Computed values

According to PBE0-D3(BJ) on r²SCAN+rVV10 geometries, the reaction Si-C + HCl → Si-Cl + H-C of one molecule with one Si-C bond in non-crystalline SiOCN with 11 atom % H (represented by Si₄₀O₄₀N₁₈C₁₀H₁₄) (for the bond with the lowest-energy transition state found) (remark: barely checked against measurements; the glass is a bond-switching model; probably about 0.2 eV too low, to judge by coupled cluster on molecules; a higher saddle may lie on the way) has an activation energy relative to the molecule's lowest-energy state next to the bond of 0.51 eV.

At the r²SCAN+rVV10 level, the etch step Br2(g) → Br (held as an anion, near the surface but with no covalent bond to it) + Br (on a further Si and its neighbour Si), with the surface's Si-Si parted (the first reaction of Br2 near the Si-Si chain bond of (*Si)(*SiH)2SiBr) on (110) surface of silicon with every outermost atom terminated by a single hydrogen atom (in-plane cell area of 1.25 nm²) (remark: so low a frequency is only rough) shows a lower bound on the imaginary frequency of the transition state of 48 cm-1.

At the DFT (r2SCAN) level, the Cl-P pair (Cl_Te–P_Te) in zinc-blende CdTe (F4̄3m) (charge 0, Cs symmetry, local vibrational mode: the highest of 4, mainly a stretch of Cd-P) shows a mode kinetic energy fraction on the defect P of 0.87, a squared amplitude of the normalized mass-weighted eigenvector on a Cd atom 2.47 Å from the defect P of 0.09 and a tilt of the defect P atom's oscillation direction away from ⟨100⟩ of 19 degrees.

According to DFT (PBEsol), the band of the rock of CH2 bonded to C and Ru (mixed with the wag of CH2 bonded to C and Ru; one mode per cell) at the reacting site after the step O-H* + Ru(EtCp)(dmpd) → O-Ru(dmpd)* + EtCpH (dmpd = 2,4-dimethylpentadienyl) on Q³ α-cristobalite SiO₂(101) surface (4.9 SiOH nm⁻²) (simulation cell of 1.6 nm²) (remark: not checked against measurements; the product may have lower forms; rough, from few k-points) has an IR band intensity per simulation cell (sum over both field directions parallel to the surface) of 4.2 km/mol.

According to ωB97X-D3(BJ), the transition state of the gas-phase protolysis Cu(P(CH3)3)(acac) + HCl → Cu(P(CH3)3)Cl + Hacac (singlet path; Hacac: acetylacetone (enol), acac: acetylacetonate) has a forming H–O bond length of 1.04 angstrom and a Mayer bond order (MBO) of the H–O bond being formed of 0.70.

At the hybrid DFT (HSE06) level, the O-O pair (O_N–O_N) in h-BN (P6₃/mmc) (at the measured lattice, charge +1, spin 1/2, about Cs symmetry, nucleus: N with 3 B at 1.42 to 1.46 Å, 2.89 Å from the atom with the most spin, mean of 2 alike) shows a nitrogen-14 hyperfine interaction tensor eigenvalue closest to zero of 0.03 MHz, a ¹⁴N A-tensor eigenvalue of intermediate magnitude of 0.35 MHz, a largest-magnitude principal value of the ¹⁴N hyperfine tensor of 0.51 MHz and a core spin-polarisation contribution to the ¹⁴N Fermi contact term of -0.09 MHz.

According to optB86b-vdW on r²SCAN geometries, Mg diffusion via vacancies in AlIr (Pm3̄m) (Al-site substitutional–vacancy pair, vacancy also on the Al site) (remark: not checked against measurements; activation energies built on it missed their lab check) has an E_m (3D) of 2.54 eV and a maximum saddle-point energy of the dopant-moving jumps, with the lowest dopant–vacancy pair as zero of 2.54 eV.

According to r²SCAN-D4/SMD//B3LYP-D4 with no outer waters, the aqueous conversion of [Sn(C6H6O7)(H2O)] (distorted seesaw, singlet, ligand bound by 1 alcohol OH and 2 carboxyl O, protonated at carboxyl O and coordinated alcohol O) to [Sn(C6H6O7)] (trigonal pyramidal, singlet, ligand bound by 1 alcohol OH and 2 carboxyl O, protonated at carboxyl O and coordinated alcohol O) (balanced by liquid water; ligand, in any protonation state: citrate) (remark: not checked against measurements) has a change in standard Gibbs free energy at 25 °C of 5.3 kJ mol⁻¹.